Computed values

(01-11) Bi₂Mg₄O₉ surface in P-3c1, trigonal, terminated by O over Mg and O, from the bulk band edges
functional: hybrid DFT (HSE06)
electron affinity: 4.32 eV

C28H24CoN4O10 in P-1, (101) surface, ending in HO (out of CH2O) over C (out of C2ON), N (out of H2ON), H (out of H3O), C and CH2, from the bulk band edges
functional: r2SCAN+rVV10
electron affinity: 3.48 eV

(110) CaO surface, terminated by CaO over CaO, from the bulk band edges
functional: DFT (r2SCAN)
electron affinity: 0.19 eV
experiment: CaO (Fm-3m): electron affinity 0.8 eV (approximate)

GaAl4P5 in Imm2, (010) surface, ending in AlP over AlP and GaP, from the bulk band edges
functional: DFT (r2SCAN)
electron affinity: 3.94 eV

(010) TiSi2-type RuAl₂ surface, terminated by Al over Ru, from the bulk band edges
functional: DFT (r2SCAN)
electron affinity: 4.22 eV

(101) Zn₂GeAs₄ surface in Pnma, orthorhombic, terminated by Zn₂As over As, from the bulk band edges
functional: DFT (r2SCAN)
electron affinity: 3.97 eV

Bi2CoO3(SO4) in Pbcm, (100) surface, ending in half a plane of O over S, half a plane of O and 2 O, from the bulk band edges
functional: r2SCAN+U+rVV10
electron affinity: 4.30 eV

(100) half-Heusler ScPtSb surface, terminated by Pt over ScSb, from the bulk band edges
functional: DFT (r2SCAN)
electron affinity: 3.51 eV

(001) SiTe₂ surface in I-42d, tetragonal, terminated by half a plane of Te over Si, from the bulk band edges
functional: hybrid DFT (HSE06)
electron affinity: 4.51 eV

(110) TiP₂S₆ surface in Fdd2, orthorhombic, terminated by P over half a plane of S, 3 S and P, from the bulk band edges
functional: hybrid DFT (HSE06)
electron affinity: 4.25 eV

Al₃O₃(PO₄) in R3m, rhombohedral, (11-20) surface, terminated by AlO over O, from the bulk band edges
functional: hybrid DFT (HSE06)
electron affinity: 1.58 eV

(111) half-Heusler ScNiSb surface, terminated by Sc over Ni, from the bulk band edges
functional: DFT (r2SCAN)
electron affinity: 2.96 eV

(001) C₁₈H₁₀Cl₈CuF₄N₂S₂ surface in P-1, triclinic, terminated by H over H (out of CH), C (out of CuC₂), C (out of CH), N, C, C (out of CCl) and H, from the bulk band edges
functional: r2SCAN+rVV10
electron affinity: 4.26 eV

(130) BaAgScSe₂S surface in Cmcm, orthorhombic, terminated by Ag over BaS, from the bulk band edges
functional: hybrid DFT (HSE06)
electron affinity: 2.75 eV

La6OsI10 in P-1, (011) surface, ending in I over I (out of LaI), I, La (out of LaI), La and La, from the bulk band edges
functional: hybrid DFT (HSE06)
electron affinity: 3.59 eV

(210) B1 PbS surface, terminated by PbS over PbS, from the bulk band edges
functional: r2SCAN+rVV10
electron affinity: 3.80 eV
experiment: PbS (Fm-3m): electron affinity 4.6 eV (300 K)

(10-11) O3-type KCrO₂ surface, terminated by half a plane of K over O, from the bulk band edges
functional: hybrid DFT (HSE06)
remark: The ionisation energy lies outside the usual range, so it may be wrong
electron affinity: -2.05 eV

(110) Sr₃ZnCoO₆ surface in C2/c, monoclinic, terminated by Sr over O, from the bulk band edges
functional: hybrid DFT (HSE06)
electron affinity: 2.14 eV

(001) Y₂NiAlO₆ surface in P2₁/c, monoclinic, terminated by half a plane of O over NiAl, from the bulk band edges
functional: hybrid DFT (HSE06)
electron affinity: 4.67 eV

(110) MgZrNi₂Bi₂ surface in I-42d, tetragonal, terminated by MgZrNi₂Bi₂ over MgZrNi₂Bi₂, from the bulk band edges
functional: hybrid DFT (HSE06)
electron affinity: 3.52 eV

(100) K₂SnCl₄·H₂O surface in Pnma, orthorhombic, terminated by 2 Cl over H, Sn, HO and 2 K, from the bulk band edges
functional: DFT (r2SCAN)
electron affinity: 2.15 eV

BiAsTe3 in P21/m, (100) surface, ending in Te over AsTe, from the bulk band edges
functional: r2SCAN+rVV10
electron affinity: 4.53 eV

(10-12) Li₂CeP₂ surface in P-3m1, trigonal, terminated by P over Li, from the bulk band edges
functional: hybrid DFT (HSE06)
electron affinity: 3.31 eV

AgCuCdGeSe4 in I-4, (101) surface, ending in half a plane of Cd over Se, from the bulk band edges
functional: hybrid DFT (HSE06)
electron affinity: 4.73 eV